DFT results

* CmBS₃ [#33]: r2SCAN total magnetic moment 0.00 μB per formula unit
* Ca₂Cu₅Al₁₂ [#166]: r2SCAN Cu 3d orbital occupancy per atom 9.7, DOS-weighted average of E − E_F over occupied Cu 3d states -4.02 eV, Al 3p orbital occupancy per atom 2.5, DOS-weighted average of E − E_F over occupied Al 3p states -4.10 eV
* BaPdIn [P213]: r2SCAN intensity reflection coefficient at 450 nm 44 %, intensity reflection coefficient at 550 nm 53 %, intensity reflection coefficient at 633 nm 56 %, intensity reflection coefficient at 650 nm 54 %
* FrCaAsO₄ [#11]: r2SCAN theoretical min. direct gap 4.45 eV, theoretical E_g^SOC 4.46 eV, theoretical E_g^dir (with SOC) 4.46 eV